Calculated properties

According to r2SCAN+rVV10, NaMgCl3 (space group R-3) has a computed direct gap Eg^dir of 6.23 eV.